Compound  Case  Theory  Remark  Log10 of the net rate per site in s⁻¹, ignoring competing reactions (150 °C)  Log10 of the net rate per site in s⁻¹, ignoring competing reactions (250 °C)  Log10 of the net rate per site in s⁻¹, ignoring competing reactions (350 °C)
amorphous Si3N4 with 4.3 NH2 and 4.3 NH per nm²  reaction [C5HF6O2]* + Ru(tmm)(CO)3 → [C5HF6O2]Ru(tmm)(CO)2* + CO (Ru(tmm)(CO)3 = tricarbonyl(trimethylenemethane)ruthenium) at a full inhibitor layer of hexafluoroacetylacetone (enol) (bound by Hhfac + NH2* → C5HO2F6* + NH3; 1.7 per nm²), 1.16 nm² cell, gas at 10 Pa  transition-state theory on optB88-vdW//r²SCAN+rVV10  not checked against measurements; its edge-sharing tetrahedra may be unusually reactive; one patch of a glass that a learned potential made; the slab has a lower form; with estimated vibrations  -17.2  -13.9  -11.7